DFT results

r2SCAN run on Cu2AuGa in Pmmn finished: states at the Fermi level = 0.30 per eV per atom
r2SCAN run on V5WRh2 in Amm2 finished: states at the Fermi level = 0.93 per eV per atom
r2SCAN run on MgTi3N4 in Cmmm finished: states at the Fermi level = 0.31 per eV per atom
r2SCAN run on Ta4GeC2 in Cmcm finished: states at the Fermi level = 0.34 per eV per atom
r2SCAN+rVV10 run on Y4GeAsTe2 in P2/m finished: states at the Fermi level = 0.26 per eV per atom
r2SCAN run on La2FeAl3 in P63/mmc finished: states at the Fermi level = 0.65 per eV per atom
r2SCAN run on Mn5Pd6Ga in Immm finished: states at the Fermi level = 0.36 per eV per atom
r2SCAN run on Hf2Ru5B2Sb in P4/mbm finished: states at the Fermi level = 0.29 per eV per atom
r2SCAN run on Sr6SnGe2 in Immm finished: states at the Fermi level = 0.18 per eV per atom
r2SCAN run on Sc4TiCo5 in P4/mmm finished: states at the Fermi level = 0.35 per eV per atom
r2SCAN run on Sc5Pd6Ga in Immm finished: states at the Fermi level = 0.55 per eV per atom
r2SCAN run on RhIr8 in I4/mmm finished: states at the Fermi level = 0.85 per eV per atom
r2SCAN run on Y2PtGa10 in I4/mmm finished: states at the Fermi level = 0.21 per eV per atom
r2SCAN run on Mn2FeNi in P4mm finished: states at the Fermi level = 0.40 per eV per atom
r2SCAN run on Nb2Pd2Pt in Immm finished: states at the Fermi level = 0.66 per eV per atom
r2SCAN run on BaPdGe2 in R-3m finished: states at the Fermi level = 0.34 per eV per atom
r2SCAN+rVV10 run on H2I3 in Fdd2 finished: states at the Fermi level = 0.49 per eV per atom
r2SCAN run on Hf4InAlN2 in P-6m2 finished: states at the Fermi level = 0.31 per eV per atom
r2SCAN run on TlAg2CaF8 in P2/m finished: states at the Fermi level = 0.30 per eV per atom
r2SCAN run on Mg3MnCo8 in R3m finished: states at the Fermi level = 0.65 per eV per atom
r2SCAN run on CuAu2Zn6 in C2/m finished: states at the Fermi level = 0.22 per eV per atom
r2SCAN run on La3Au2Si3 in Cmcm finished: states at the Fermi level = 0.80 per eV per atom
r2SCAN run on ScHfAl2 in Cmmm finished: states at the Fermi level = 0.60 per eV per atom
r2SCAN run on La2Cu4AgGe3 in P-4m2 finished: states at the Fermi level = 0.32 per eV per atom
r2SCAN run on Ca3ScSe4 in P4/mmm finished: states at the Fermi level = 0.28 per eV per atom
r2SCAN run on Ti6CN2 in P42/mnm finished: states at the Fermi level = 0.47 per eV per atom
r2SCAN run on Ti6MoNi5 in Immm finished: states at the Fermi level = 1.11 per eV per atom
r2SCAN run on Ca3Ni2 in Cmmm finished: states at the Fermi level = 0.61 per eV per atom
r2SCAN run on La8GaGe2 in C2/m finished: states at the Fermi level = 0.88 per eV per atom
r2SCAN+rVV10 run on Ta2CTe2 in P-3m1 finished: states at the Fermi level = 0.17 per eV per atom
r2SCAN run on Y4Ni3Si in Pmm2 finished: states at the Fermi level = 0.69 per eV per atom
r2SCAN run on ScPdZn in I4mm finished: states at the Fermi level = 0.37 per eV per atom